Calculated properties

Task: estimate the r2SCAN result for Pd on Al's site at the antiphase boundary on (110) in RuAl (space group Pm-3m) (with a shift of 1/2[1-11], after sliding sideways from the ideal structure).
Answer: Bader charge of Pd (on the site nearest the fault plane) -0.68 e, distance from Pd to its nearest atom (on the site nearest the fault plane) 2.609 Å, distance from Pd to its nearest atom (far from the fault) 2.604 Å and relaxation volume (far from the fault) 2.6 Å³

Q: What does PBE0-D3(BJ)//ωB97X-D3(BJ) give for the gas-phase dissociative electron attachment e⁻ + GeMe3 → GeMe2⁻ + CH3 (remark: not checked against measurements)?
A: The thermochemical threshold energy at 0 K is 1.55 eV.

Task: estimate the harmonic transition-state theory on RPBE//rev-vdW-DF2 result for the bond scission of adsorbed BH2Br that gives BH2* and Br* on molybdenum (111) (remark: no saddle, as the path falls straight to the products; a reactant or product has no intact minimum).
Answer: log10 of the backward rate constant in s⁻¹ (300 °C, per site at unit coverages) -1.8

Q: What does rev-vdW-DF2 give for a 3-layer stack of H-MoTe2 in AbA BcB CaC stacking (anion positions in capital letters, lowest atomic plane first) (remark: not checked against measurements)?
A: The spacing between the facing atomic planes of layers 1 and 2 (from the bottom) is 3.439 Å and the spacing between the facing atomic planes of layers 2 and 3 (from the bottom) is 3.440 Å.

Q: What does ωB97M-V//ωB97X-D3(BJ) give for the gas-phase ligand exchange Ir(EtCp)(chd) + AlCl3 → Ir(chd)Cl + Al(EtCp)Cl2 (chd: 1,3-cyclohexadiene) (remark: not checked against measurements)?
A: The transition-state enthalpy at 298 K (relative to the separated reactants, singlet path, step 1 of 2) is 7.1 kJ/mol.

Q: What does ωB97M-V/SMD//B3LYP-D4 give for the second transition state in the aqueous cleavage of the Zr-N bond of Zr(OH)3-NH2 (a cluster model of the oxidised surface of a nitride of Zr) by HF (3 further explicit waters, etchant at 1 mol/L, a path on which the metal first binds the new group; at this point: Zr-N breaks)?
A: The Zr-N Wiberg bond order (bond to the leaving group) is 0.07, the intrinsic atomic orbital charge on the central Zr is 1.79 e and the intrinsic atomic orbital charge on the leaving N is -0.84 e.

Task: estimate the PBE0-D3(BJ) result for the gas-phase reaction Al(NMe2)3 + H2O → Al(NMe2)2(OH) + HNMe2 (remark: not checked against measurements; the saddle lies below the separated products; the reactants first form a complex; the barrier from the reactants' complex may be much higher).
Answer: activation enthalpy at 298 K (one step, from separated reactants) -55.5 kJ/mol and activation entropy at 298 K and 1 bar (one step, from separated reactants) -143 J/(mol K)

Task: estimate the PBEsol result for Heusler Ni2CuSn (geometry optimized at the r²SCAN level) (remark: the lattice has imaginary phonons at 295 K in one or more functionals).
Answer: product ρλ of resistivity and mean free path (constant mean free path) 7.09 ×10⁻¹⁶ Ω m²

Q: What does detailed balance with unit sticking on optB88-vdW//rev-vdW-DF2 give for CH3CH2NHCH3 adsorbed on Ni-terminated δ-Ni2Si(100) (axes b < a < c) (remark: the same calculation in rev-vdW-DF2 missed its lab check on binding energies)?
A: The log10 of the desorption rate constant in s⁻¹ (200 °C) is 1.1, the log10 of the desorption rate constant in s⁻¹ (300 °C) is 3.8 and the log10 of the desorption rate constant in s⁻¹ (400 °C) is 5.7.

Q: What does r2SCAN give for Cr on In's site in bixbyite In2O3 (space group Ia-3) (in its lowest form at each charge) (remark: the supercell may bias an open shell's anisotropy; not checked against measurements)?
A: The lowest principal value of the elastic dipole (positive if it expands the crystal) (charge 0) is -9.2 eV, the middle principal value of the elastic dipole (positive if it expands the crystal) (charge 0) is -9.2 eV and the highest principal value of the elastic dipole (positive if it expands the crystal) (charge 0) is -8.3 eV.

Q: What does ωB97M-V//ωB97X-D3(BJ) give for gaseous OsI4 (name: osmium tetraiodide) (remark: not checked against measurements; probably a little low, as the bonds to iodine come out too short)?
A: The vertical electron affinity is 2.88 eV and the anion vertical detachment energy is 4.15 eV.

Task: estimate the r2SCAN-D4//ωB97X-D3(BJ) result for the gas-phase dissociation Ru(CO)3(thf) → Ru(CO)2(thf) + CO (thf: tetrahydrofuran) (remark: not checked against measurements).
Answer: bond dissociation energy at 0 K 1.84 eV